{"formula": "In₃O₄", "sg": "P2₁/c", "xc": "r²SCAN", "mean atomic volume [Å^3/atom]": 13.5}